Computed values

Formula; Symmetry; System; Functional; Remark; Result
dissociation of gaseous IF6⁺ into IF5 and F⁺; -; -; ωB97M-V//ωB97X-D3(BJ); "not checked against measurements; unsure, as CCSD(T) disagrees"; energy change on dissociation at 0 K 8.01 eV
gaseous TiCpH3⁺; -; doublet, rearranged, cation of: (cyclopentadienyl)trihydridotitanium; ωB97X-D3(BJ); -; energy of zero-point vibrations 2.916 eV
La5 Pb3 Ru1; No. 193; geometry optimized at the r²SCAN level; r2SCAN with spin–orbit coupling; -; "product of bulk resistivity and electron mean free path for current along a, with constant mean free path 86.8 ×10⁻¹⁶ Ω m²; ρλ along the c axis at constant λ 25.1 ×10⁻¹⁶ Ω m²; constant-mean-free-path ρλ (harmonic mean over the three principal axes) 47.7 ×10⁻¹⁶ Ω m²"
gaseous HfCl(NH3)⁻; -; anion of: amminechlorohafnium; ωB97M-V//ωB97X-D3(BJ); "a ground state's spin is unsure; more diffuse functions might bind the anion more"; multiplicity of the most stable spin state 3
an extra Ru atom in amorphous Ta3N5; -; charge 0, mean over cells' lowest sites; PBEsol on r2SCAN geometries; "not checked against measurements; a learned potential made the glass; charge or spin leaves the guest in some cells; the glass settled further in some cells"; "solution energy referenced to bulk Ru 0.12 eV; formation energy with μ_Ru set to the energy of an isolated Ru atom -7.65 eV"
the gas-phase reaction SbEt3 + NH3 → SbEt2(NH2) + C2H6; -; -; ωB97M(2)//PBE0-D3(BJ); "not checked against measurements; the barrier from the reactants' complex may be much higher"; one-step enthalpic barrier at 298 K, measured from the isolated reactants 206.2 kJ mol⁻¹
gas-phase reaction Zr(MeCp)2Me(OMe) + HF → Zr(MeCp)MeF(OMe) + MeCpH; -; -; ωB97M-V//PBE0-D3(BJ); "not checked against measurements; the barrier from the reactants' complex may be much higher"; "one-step enthalpic barrier at 298 K, measured from the isolated reactants 51.4 kJ mol⁻¹; single-step activation free energy from separated reactants at 298 K and 1 bar 93 kJ mol⁻¹; single-step activation free energy from separated reactants at 500 K and 1 bar 123 kJ mol⁻¹; single-step activation free energy from separated reactants at 700 K and 1 bar 154 kJ mol⁻¹"
Ca-substituted perovskite SrTiO3 (4 Ca on Sr sites per 8 formula units); -; (110) layer, ε_biaxial = 0%, one quasi-random configuration, SG Pm, pseudocubic setting with a ≤ b; LDA; "not checked against measurements; the perovskite cell's tilts and polarity may come from its cation order; for one orientation of the dopants; the cell is polar, so this may be a frozen ferroelectric's response; omits the quantum motion that keeps real SrTiO3 non-polar; includes local shifts around the defects"; ionic polarisation (point-charge model, formal valences) 25.4 μC cm⁻²
C; Fd-3m; H migration by the interstitial mechanism, path: the lowest for long-range travel, charge -1; HSE06; the same calculation in r2SCAN missed its lab check; "lowest principal component of the activation elastic dipole tensor, transition state minus the orientation average of the ground state (positive if the crystal expands) -17.4 eV; middle principal value of the elastic dipole difference between the transition state and the orientational average of the ground state, positive for expansion -6.4 eV; ΔP_max, largest principal elastic dipole of the transition state after subtracting the orientation-averaged ground-state dipole (positive for dilatation of the crystal) 19.1 eV"
C at the Σ11 (113)[1-10] symmetric tilt grain boundary in bcc Mo; -; most stable site, solute coverage of 1 atom per 0.99 nm²; r2SCAN; -; "distance from the C solute to the nearest Mo atom 2.12 angstrom; Bader partial charge of the C impurity atom -1.55 e; Voronoi volume of the C solute 10.0 Å3"
a-SiO2 with a surface OH coverage of 4.1 per nm²; -; "reaction O-H* + Ta(NMe2)5 → O-Ta(NMe2)4* + HNMe2 (Ta(NMe2)5 = pentakis(dimethylamido)tantalum) at a full inhibitor layer of acetic acid (bound by AcOH + OH* → C2H3O2* + H2O; 3.4 per nm²), surface cell area 1.45 nm²"; r2SCAN+rVV10; "not checked against measurements; one patch of a glass that a learned potential made; the slab has a lower form"; "energy of the transition state with respect to the separated reactants 0.60 eV; barrier height measured from the adsorbed state 1.39 eV; ΔETS = ETS(with inhibitor) − ETS(without inhibitor), best site on each surface 1.82 eV; reaction energy to the fully separated products, referenced to the separated reactants -0.19 eV"
Si; Fd-3m; cleavage through a sheet of Ge on Si sites in the (111) plane, 1.95 Ge per nm² or 1 per 4 primitive cells of the plane, neutral cell, cut between atomic planes 2.36 Å apart; PBEsol on rescaled r2SCAN geometries; "not checked against measurements; may depend on the slab's thickness; less certain, as the guest may lift the face's reconstruction"; "E_seg per Ge atom (bulk → relaxed cleavage surface, negative values weaken cohesion) -0.24 eV; relative change in relaxed W_sep vs. the pure crystal -2.7 %; relaxed cleavage energy (sum over both faces) 2.76 J m⁻²"
InGaZnO4 (amorphous, low density, 5.53 g/cm³); -; O atom (bonded to 3 Ga at 1.89 to 1.92 Å), pristine structure from quench run 4; r2SCAN with semicore states; "such values missed their lab check; a learned potential made the glass"; nuclear quadrupole coupling constant C_Q of ¹⁷O 5.45 MHz
SiF3CH3 adsorbed on the Si-terminated (10-11) surface of hexagonal MoSi2; -; -; detailed balance with unit sticking on optB88-vdW//rev-vdW-DF2; the same calculation in rev-vdW-DF2 missed its lab check on binding energies; "base-10 logarithm of the desorption rate constant in s⁻¹ at 200 °C 11.7; base-10 logarithm of the desorption rate constant in s⁻¹ at 300 °C 12.3; base-10 logarithm of the desorption rate constant in s⁻¹ at 400 °C 12.6"
gaseous Nb(CH3O)Cl4; -; -; ωB97X-D3(BJ); -; dipole moment μ 4.35 D
reaction Rh(acac)(cod)* → Rh(cyclo[CH2CH2CHCHCH2CHCHCH])(acac)* + H* on Rh(111) precovered with 2.5 CH3 per nm²; -; 1.57 nm² cell, acac: acetylacetonate, cod: 1,5-cyclooctadiene; harmonic transition-state theory on r2SCAN+rVV10//rev-vdW-DF2; "the same calculation in rev-vdW-DF2 missed its lab check on clean surfaces' barriers; the search may have missed a lower arrangement of the layer; any barrier to entering the layer is left out; the slab's lower magnetic state isn't used; may be too fast, as any rise to the separated fragments isn't counted"; log10 of the reactive sticking probability at 300 °C, assuming no blocking by the layer 0.0
amorphous 1:3:6 indium-gallium-zinc oxide; -; "O atom (bonded to 2 In, 1 Ga and 1 Zn; 3.34 Å from the defect) at an O vacancy (charge +2; the missing O was bonded to 1 In, 1 Ga and 1 Zn; nearest metals Ga at 2.3 Å, Zn at 2.4 Å, In at 2.5 Å, Ga at 2.7 Å and Zn at 3.2 Å)"; HSE06 on r2SCAN geometries; "such values missed their lab check; a learned potential made the glass"; nuclear quadrupole coupling constant C_Q of ¹⁷O 5.00 MHz
monoclinic HfO2; -; substitutional tungsten on the hafnium site (W_Hf), charge +1, spin 1/2, about C1 symmetry, nucleus: O with 1 W at 1.91 Å and 2 Hf at 2.15 to 2.19 Å, 1.91 Å from the atom with the most spin; PBEsol on HSE06 geometries; -; "¹⁷O A_iso 3.55 MHz; b(¹⁷O) in A∥ = a + 2b -5.57 MHz; ¹⁷O nuclear quadrupole coupling e²Qq/h 2.48 MHz; atomic spin population (Voronoi partitioning) 0.036 electrons"
polar orthorhombic (Pca21) ZrO2 with Al on 12.5% of the cation sites, Ge on 6.25% of the cation sites and compensating vacancies on 3.12% of the O sites; -; stress-free, one quasi-random Zr26Al4Ge2O62 cell; r2SCAN; "not checked against measurements; the polar phase is strongly distorted; uncertain, as one strain is very soft"; "bulk modulus K (VRH) 120 GPa; isotropic aggregate shear modulus, (GV + GR)/2 50 GPa"
amorphous In-Ga-Zn oxide (In:Ga:Zn = 2:2:1); -; "O atom (bonded to 2 In and 1 Zn; 3.60 Å from the defect) at interstitial H (charge -1; as H on metal; nearest metals In at 1.9 Å, In at 2.0 Å, In at 2.8 Å, In at 3.1 Å and In at 3.4 Å)"; LAK on r2SCAN geometries; "such values missed their lab check; a learned potential made the glass; usually not the lowest form at this charge"; nuclear quadrupole coupling constant C_Q of ¹⁷O 6.03 MHz
gaseous CoH(CO)4⁺; -; doublet, cation of: tetracarbonylhydridocobalt; ωB97X-D3(BJ); -; "Co-H internuclear distance 1.468 angstrom; center-to-ligand d_min(Co–C) 1.879 angstrom; largest Co–C separation between centre and ligand 1.982 angstrom; smallest ∠(C–Co–C) 97 deg; largest C–Co–C bond angle 152 deg; minimum bond angle θ(C–Co–H) 79 deg"
V_O in a-In-Ga-Zn-O (In:Ga:Zn = 2:1:2); -; N = 161 atoms, sample 5; r2SCAN + transition-state theory; "a learned potential made the glass; not checked against measurements; corrected for the glass's own relaxation"; "activation energy of the defect diffusion coefficient, charge +2, 100–400 °C 1.49 eV; log10 D0 (cm²/s), q = +2, 100–400 °C -3.1"
CH3N(CH3)CH2CHNCH3* → CH3N(CH3)CH2CNCH3* + H* on the Si-terminated CoSi2(111) surface; -; -; rev-vdW-DF2; -; "C–H distance in the transition state, breaking bond 1.57 angstrom; rigid-slab imaginary frequency at the first-order saddle point, given as a positive number 803 1/cm; Q_ads^TS (Bader, net) -1.21 e; ZPE correction to Ea,fwd -0.13 eV"
bare (0001) face of cobalt; -; inhibitor layer of butylphosphonic acid (bound by BuPO3H2 → PC4H10O3* + ½ H2), surface cell area 1.47 nm²; r2SCAN+rVV10; this method missed its lab check on layers' densities and losses; "stepwise reaction energy per added molecule for a coverage increase from 0 to 0.7 molecules/nm² -2.06 eV; stepwise reaction energy per added molecule for a coverage increase from 0.7 to 1.4 molecules/nm² -2.06 eV; stepwise reaction energy per added molecule for a coverage increase from 1.4 to 2 molecules/nm² -2.70 eV; stepwise reaction energy per added molecule for a coverage increase from 2 to 2.7 molecules/nm² -2.01 eV; stepwise reaction energy per added molecule for a coverage increase from 2.7 to 3.4 molecules/nm² -1.86 eV; stepwise reaction energy per added molecule for a coverage increase from 3.4 to 4.1 molecules/nm² -2.10 eV"